| formula | symmetry | system | functional | remark | result |
|---|---|---|---|---|---|
| oxygen vacancy (V_O) in amorphous indium gallium zinc oxide with In:Ga:Zn = 2:3:1 | - | 174-atom supercell, sample 5 | HISS + transition-state theory with r2SCAN prefactors | a learned potential made the glass; not checked against measurements | log₁₀ D<sub>eff</sub> (cm² s⁻¹) at 100 °C, accounting for trapping in charge state 0, with the Fermi level at the conduction-band minimum -24.1; log₁₀ D<sub>eff</sub> (cm² s⁻¹) at 200 °C, accounting for trapping in charge state 0, with the Fermi level at the conduction-band minimum -19.2; log₁₀ D<sub>eff</sub> (cm² s⁻¹) at 300 °C, accounting for trapping in charge state 0, with the Fermi level at the conduction-band minimum -16.1; log₁₀ D<sub>eff</sub> (cm² s⁻¹) at 400 °C, accounting for trapping in charge state 0, with the Fermi level at the conduction-band minimum -13.9 |
| a-SiCN:H (21 at.% H, Si<sub>46</sub>N<sub>32</sub>C<sub>26</sub>H<sub>28</sub>) | - | one CH4 molecule, lowest-energy solute site in one amorphous cell, centred 1.74 Å from the nearest atom of the solute-free host, minimum solute–host separation r(H–H) = 2.13 Å | PBE0-D3(BJ) on r2SCAN+rVV10 geometries | not checked against measurements; the glass is a bond-switching model; bonds of the glass change; for the intact gas, which may also react with the glass; counted from a lower form of the glass | E<sub>sol</sub> (vs. free gas, < 0 if bound) -0.38 eV |
| pristine CoSi<sub>2</sub>(111) terminated by a complete Si–Co–Si triple layer | - | surface Si atom (bonded to 3 Co and 3 Si, and to Cl of the adsorbate; level with the adsorbate-free surface's top heavy atom) beside reacted SiH3Cl (split into SiH3 (on Co and Si) and Cl (on Co and Si)), surface coverage 0.91 nm⁻² | RPBE ΔSCF on r2SCAN+rVV10 geometries | its lab check passed, but had no case like this; other products may be lower | Si 2p3/2 core-level binding energy relative to E<sub>F</sub> (calibrated against one experimental peak) 99.70 eV; ΔBE(Si 2p3/2) vs. the substrate peak 0.20 eV |
| HCOOH* dissociation to CHOH* + O* at the (111) surface of iridium | - | - | rev-vdW-DF2 | this method missed its lab check | E<sub>TS</sub> − E<sub>IS</sub>, with the adsorbed reactant as initial state 0.90 eV; apparent activation barrier, referenced to the gas-phase reactant 0.16 eV |
| amorphous indium-gallium oxide (1:2 In:Ga) | - | In atom (bonded to 5 O; 3.64 Å from the defect) at an O vacancy (charge 0; the missing O was bonded to 4 In; nearest metals In at 1.9 Å, In at 2.1 Å, In at 2.2 Å, Ga at 3.3 Å and In at 3.6 Å) | DFT (r2SCAN) | such values missed their lab check, which had only other elements; a learned potential made the glass | ¹¹⁵In quadrupole coupling C_Q (eQV_zz/h) 114 MHz; quadrupole asymmetry parameter η 0.87 |
| gas-phase dissociative electron attachment e⁻ + ZnMe(hfac) → ZnMe⁻ + hfac | - | hfac: hexafluoroacetylacetonato | ωB97M-V//ωB97X-D3(BJ) | not checked against measurements | thermochemical threshold at 0 K 3.65 eV |
| gas-phase EI fragmentation pathway PO(OH) + e⁻ → P(OH) + O⁺ + 2e⁻ | - | - | PBE0-D3(BJ)//ωB97X-D3(BJ) | not checked against measurements | thermochemical threshold at 0 K 20.67 eV |
| the gas-phase dissociation Si(O)H2 → Si(O)H + H | - | - | B2GP-PLYP-D3(BJ)//ωB97X-D3(BJ) | not checked against measurements | bond strength (BDE, 0 K) 3.43 eV |
| aqueous Ge(OH)<sub>3</sub>-SiH<sub>3</sub> + OH⁻ reaction (Ge–Si cleavage, SiGe cluster model) | - | with 3 extra explicit water molecules and 1 M etchant, via an associative route | ωB97M-V/SMD//B3LYP-D4 | this method missed its lab check; the change with temperature is unreliable; ωB97M-V's barriers for Ge and SiGe are far above those from measured etch rates | ΔG‡(80 °C, largest rise from reactants or any earlier minimum) 92.3 kJ/mol; lg(k/s⁻¹) per bond from Eyring theory at 80 °C and c(etchant) = 1 mol/L -0.8 |
| diamond-cubic Ge | Fd-3m | substitutional Hf, charge state 0, optimized geometry with off-center Hf, similar to an interstitial-vacancy complex | hybrid DFT (HSE06) | rough, as its electronic state depends on the k-points | on-site force constant of Hf along the softest direction 10.5 eV/Å²; Hf self-force constant in the principal direction of intermediate stiffness 13.0 eV/Å²; on-site force constant of Hf along the stiffest direction 13.8 eV/Å² |
| the reaction cyclo[CCHCHCH(O)CHCH]* → cyclo[CCCHCH(O)CHCH]* + H* on Ru(10-15) | - | - | harmonic transition-state theory on RPBE//rev-vdW-DF2 | - | log10 of the forward rate constant in s⁻¹ at 200 °C 5.4; log10 of the forward rate constant in s⁻¹ at 300 °C 6.8; log10 of the forward rate constant in s⁻¹ at 400 °C 7.8; log10 of the reverse rate constant in s⁻¹ at 300 °C, per site at unit coverages 6.1 |
| the gas-phase reaction Mo(vinyl)F5 → MoF5 + vinyl | - | - | a collision-limit estimate on PBE0-D3(BJ) | not checked against measurements | log10 k<sub>∞</sub> (s⁻¹), upper bound, 200 °C 5.3; log10 k<sub>∞</sub> (s⁻¹), upper bound, 300 °C 7.8; log10 k<sub>∞</sub> (s⁻¹), upper bound, 400 °C 9.6 |
| the gas-phase ion-pair formation e⁻ + SiCl3(NH2) → SiCl2(NH2)⁺ + Cl⁻ + e⁻ | - | - | PBE0-D3(BJ)//ωB97X-D3(BJ) | not checked against measurements | thermochemical threshold at 0 K 8.20 eV |
| dissociation of adsorbed RhH into adsorbed Rh and H on Rh(111) | - | - | r2SCAN+rVV10//rev-vdW-DF2 | this method puts whole depositions too far uphill; the slab's lower magnetic state isn't used | reaction energy at infinite separation of the adsorbed species 0.04 eV |
| monoclinic ordered Hf<sub>0.5</sub>Zr<sub>0.5</sub>O<sub>2</sub> | Pc | N substituting for O next to Ta substituting for Hf, polar orthorhombic phase, Hf and Zr in alternate (001) planes, charge 0, at a 4-fold site of O, C1 symmetry, local vibrational mode: the only one | HSE06 at r2SCAN's lattice | its lab check passed, but had no case like this; may lie within the host's longitudinal optical band | ω<sub>harm</sub> 806 1/cm |
| Al substituting for Ti at the (011) twin boundary in C54 TiSi<sub>2</sub> | - | solute coverage 0.88 nm⁻², axes a < b < c | DFT (r2SCAN) | not checked against measurements | E<sub>seg</sub> (best site, relative to the matching site in bulk TiSi<sub>2</sub>, negative if bound) -0.52 eV |
| titanium-doped HfO<sub>2</sub> in the polar Pca2_1 phase, Ti on 6.25% of cation sites | - | (111) layer under equibiaxial strain of +1%, one Hf<sub>30</sub>Ti<sub>2</sub>O<sub>64</sub> special quasi-random cell, domain-wall-free switching with interchange of spacer and polar sublayers | HSE06 on r2SCAN+rVV10 geometries | not checked against measurements; may be too low, as this method's own top may lie elsewhere | ferroelectric switching barrier 24.5 meV per formula unit |
| vacant O site near the boundary between non-crystalline Al<sub>2</sub>O<sub>3</sub> and non-crystalline In<sub>3</sub>GaZn<sub>2</sub>O<sub>8</sub> | - | 4.2 Å into a-In<sub>3</sub>GaZn<sub>2</sub>O<sub>8</sub> from interface 2, 3 In neighbors, E<sub>F</sub> = E<sub>VBM</sub>(a-In<sub>3</sub>GaZn<sub>2</sub>O<sub>8</sub>), O<sub>2</sub> molecule reference | DFT (r2SCAN) | one site in one model; not checked against measurements | defect formation energy in charge state +1 2.43 eV; defect formation energy in charge state 0 3.61 eV |
| amorphous In-Ga-Zn-O (In:Ga:Zn = 1:3:6) | - | Zn atom (bonded to 4 O; 2.54 Å from the defect) at an O vacancy (charge +2; the missing O was bonded to 1 Ga and 3 Zn; nearest metals Zn at 2.1 Å, Ga at 2.3 Å, Zn at 2.5 Å, Zn at 2.6 Å and Zn at 3.1 Å) | DFT (r2SCAN) | not checked against measurements; a learned potential made the glass; includes a lasting rearrangement of the glass; without the cell's charged background, about 0.2 eV higher per unit of positive charge; with the core hole its sign may differ | initial-state ΔBE(Zn 1s) vs. the Zn mean in the defect-free film 0.21 eV; initial-state Zn 1s core-level shift (CLS) from the same atom's binding energy in the pristine structure 0.04 eV |
| clean α-Al<sub>2</sub>O<sub>3</sub>(0001) slab | - | surface Al atom (bonded to 3 O, and to N of the adsorbate; 0.3 Å above the adsorbate-free surface's top heavy atom; one of 2 alike) beside intact adsorbed SiMe2(NMe2)2, surface coverage 0.73 nm⁻² | PBEsol ΔSCF on r2SCAN+rVV10 geometries | its lab check passed, but had no case like this; at best metastable, as a reacted form is lower | ΔBE(Al 2p3/2) vs. the substrate peak -0.29 eV |
| reaction 12/7 Ni2Si(s) + Ni(CH2CHCH2)2(g) → 1/7 Ni31Si12(s) + 7/2 C(s) + 5/2 CH4(g) | - | - | rev-vdW-DF2 | this method missed its lab check, putting depositions too far uphill | reaction energy without zero-point or thermal corrections -4.05 eV; reaction free energy ΔG(T = 200 °C, p<sub>i</sub> = 1 bar for each gas) -4.83 eV; reaction free energy ΔG(T = 300 °C, p<sub>i</sub> = 1 bar for each gas) -4.98 eV; reaction free energy ΔG(T = 400 °C, p<sub>i</sub> = 1 bar for each gas) -5.12 eV |
| bare TiN(100) | - | reaction SiMe(NMe2)3 → SiMe(NMe2)2* + NMe2* (SiMe(NMe2)3 = tris(dimethylamino)(methyl)silane), 1.16 nm² cell | RPBE//r2SCAN+rVV10 | r2SCAN+rVV10 missed its lab check on barriers | activation barrier from the adsorbed state 1.07 eV; saddle-point energy relative to the isolated reactants 2.36 eV |
| beta-Si<sub>3</sub>N<sub>4</sub> | - | interstitial C atom, total spin moment of 0 μB in the +2 charge state and 1 μB in the +1 charge state | HISS | such barriers missed their lab check, and real ones can be far lower | classical hole capture barrier at charge +1 from the configuration coordinate diagram 0.02 eV; activation barrier for capture of a hole at charge +1, Marcus model 0.01 eV |
| O<sub>2</sub> adsorbed on 4H-SiC(0001) with monolayer H termination of the top Si atoms | - | coverage 1.02 per nm², reacted: split into 2 × OH (with H from the surface, on Si), 1 O-O bond opened | rev-vdW-DF2//r2SCAN+rVV10 | not checked against measurements; other products may be lower | adsorption energy of the reacted state relative to the gas-phase molecule (negative if exothermic) -6.74 eV |
| gas-phase DEA reaction SnFCl<sub>2</sub> + e⁻ → SnCl<sub>2</sub> + F⁻ | - | - | B2GP-PLYP-D3(BJ)//ωB97X-D3(BJ) | not checked against measurements | thermochemical threshold at 0 K -0.58 eV |
| amorphous SiO<sub>2</sub> film surface with an areal OH density of 4.1/nm² | - | reaction [C4H10O2Si]H* + MoO2Cl2 → [C4H10O2Si]MoO2Cl* + HCl at a full inhibitor layer of butyltrihydroxysilane (bound by Si(nBu)(OH)3 + H* → SiC4H11O2* + H2O; 2.8 per nm²), 10 Pa gas pressure, 1.45 nm² cell | transition-state theory on rev-vdW-DF2//r2SCAN+rVV10 | not checked against measurements; one patch of a glass that a learned potential made; the slab has a lower form; with estimated vibrations | E<sub>a</sub>(from adsorbed state, 400 °C) in the Arrhenius rate law 0.74 eV; log10 of the forward rate constant from the adsorbed state (s⁻¹) at 400 °C 7.7; log10 of the reverse rate constant in s⁻¹ at 400 °C 11.5; log10 of the reactive sticking probability at 400 °C -4.5 |
| single Pb adatom on a free-standing pristine 1H-TaS<sub>2</sub> monolayer | - | saddle-point geometry for through-sheet diffusion | rev-vdW-DF2 | - | energy penalty for distorting the sheet 6.34 eV |
| gas-phase reaction ZrCl3(OtBu) → ZrCl2(OtBu) + Cl | - | - | CCSD(T)//PBE0-D3(BJ) | not checked against measurements | DH_298 (bond dissociation enthalpy) 482.0 kJ/mol |
| CsCl-type AlOs | - | - | LAK | not checked against measurements | total Fermi surface area, summed over both spins 54.1 Å⁻²; ⟨v<sub>F</sub>⟩ 8.36 ×10⁵ m/s; density of states at the Fermi level 0.611 states/(eV atom) |
| Cl adsorbed on clean Pd(110), coverage 4.7 nm⁻² | - | reaction HCl(g) → Cl(surface) + 1/2 H2(g), 0.86 nm² supercell | RPBE//r2SCAN+rVV10 | r2SCAN+rVV10 missed its lab check; its electronic state is in doubt; r2SCAN+rVV10's magnetism here may be an artefact | mean differential reaction energy over the range from zero to this coverage -0.54 eV |
| the aqueous cleavage of the Al-F bond of AlF2(H2O)3-F by HF | - | 3 further explicit waters, etchant at 1 mol/L, a path on which the metal first binds the new group | r2SCAN-D4/SMD//B3LYP-D4 | this method missed its lab check | Gibbs free energy of association of the separated reactants into the reactant complex at 25 °C -13.7 kJ/mol; G(TS1) − G(separated reactants) for Al–F bond formation with H transfer at 25 °C 13.5 kJ/mol; intermediate free energy referenced to the free reactants (bond not yet broken, entering group other than water bonded to the metal, 25 °C) -18.8 kJ/mol; ΔG<sub>TS2</sub> (Al-F breaking + H transfer, T = 25 °C, relative to the free reactants) 14.3 kJ/mol; ΔG<sub>PC</sub> relative to isolated reactants (T = 25 °C) -5.8 kJ/mol |
| B-doped wurtzite AlN (8.33% of cations replaced), dopants in full columns along [0001] | - | Al<sub>44</sub>B<sub>4</sub>N<sub>48</sub> supercell, cell shape and volume relaxed to zero stress | r2SCAN+rVV10 | - | average Z*<sub>Born</sub>(Al) for directions perpendicular to c 2.53 e; Z*<sub>33</sub>(Al), mean, with axis 3 along c 2.71 e; average Z*<sub>Born</sub>(B) for directions perpendicular to c 2.36 e; Z*<sub>33</sub>(B), mean, with axis 3 along c 2.31 e; average Z*<sub>Born</sub>(N) for directions perpendicular to c -2.52 e; Z*<sub>33</sub>(N), mean, with axis 3 along c -2.67 e |